First-principles data

Calculations on an In atom (with a share of the trapped electrons; neighbours O at 2.18, 2.19 and 2.21 Å; nearest metal Zn at 2.62 Å; 5.62 Å from the defect) at interstitial H (charge -1; as a hydroxyl; nearest metals Zn at 2.3 Å, Zn at 2.3 Å, Zn at 2.5 Å, In at 2.6 Å and Ga at 2.7 Å) in amorphous 5:1:6 indium-gallium-zinc oxide with LAK on r2SCAN geometries (remark: such values missed their lab check, which had only other elements; a learned potential made the glass; it may ionize in a larger cell; metals trap two of the electrons, and in HSE06 such forms are almost never as stable as charge +1; includes a lasting rearrangement of the glass) yield an indium-115 quadrupolar coupling C_Q of 317 MHz and an EFG tensor asymmetry of 0.64. Calculations on an O atom (bonded to 1 Ga and 3 Zn; 3.00 Å from the defect) at an O vacancy holding one H (charge -1; as H on metal; the missing O was bonded to 2 Ga and 2 Zn; nearest metals Ga at 1.3 Å, Zn at 1.8 Å, Zn at 2.1 Å, Zn at 3.2 Å and Zn at 3.4 Å) in a-GaZnO (Ga:Zn = 1:1) with r²SCAN (remark: such values missed their lab check; a learned potential made the glass; metals trap two of the electrons, and in HSE06 such forms are almost never as stable as charge +1) yield a NQCC C_Q for ¹⁷O of 3.73 MHz and an EFG tensor asymmetry of 0.62. With ωB97M-V/C-PCM//B3LYP-D4, we obtain for Si-H scission by HF (aq., SiH(GeH3)2-H cluster for SiGe) (3 extra explicit H2O, [etchant] = 1 M, associative pathway) (remark: this method missed its lab check; in ωB97M-V/SMD it lies below a neighboring minimum, so is no barrier from that side) a ΔG_TS1 vs. isolated reactants (Si–F bond making plus 2 H transfers, T = 25 °C) of 86.8 kJ mol⁻¹. Calculations on on Mo(321), the step SiH3OC(CH3)(CHC(CH3)(O))(a) → acac(a) + SiH3(a) (acac: acetylacetonate) with optB88-vdW//rev-vdW-DF2 (remark: the same calculation in rev-vdW-DF2 missed its lab check; a lower, chelated state may have been missed; it probably has a faster way to split) yield an energy barrier for the surface reaction from the adsorbed initial state of 0.19 eV. Calculations on the reaction cyclo[CH2CH2CHCHCH]* → CpH* + H* on Ni-terminated δ-Ni2Si(100) (axes b < a < c) with RPBE//rev-vdW-DF2 (remark: not checked against measurements) yield a reaction energy relative to isolated adsorbed species, without coadsorbate interactions of -0.23 eV. With RPBE//rev-vdW-DF2, we obtain for the reaction CCHCHC(CH)CHC* + O* → CCHCHC(C)CHC* + OH* on Ru(0001) an activation energy relative to the separately adsorbed reactants of 1.58 eV. With DD-PBE0 on HSE06 geometries, we obtain for a vacancy on the nitrogen sublattice (V_N) in GaN (charge 0, spin 1/2, about Cs symmetry, nucleus: Ga with 4 N at 1.94 to 1.95 Å, 3.2 Å from the atom with the most spin) a ⁶⁹Ga quadrupolar coupling constant CQ of 2.95 MHz and an atomic spin population (Voronoi partitioning) of 0.011 electrons. With LC-ωPBE-D3(BJ)/SMD//B3LYP-D4 with no outer waters, we obtain for the aqueous equilibrium [Ga(H2O)6]³⁺ + C4H4O4²⁻ ⇌ [Ga(C4H4O4)(H2O)5]⁺ + H2O (ligand, in any protonation state: succinate) (remark: the same calculation in ωB97M-V/SMD missed its lab check; the method's mean absolute error on like measurements is 8.8 log units) a log stability constant (log₁₀ K) at 25 °C of 22.0.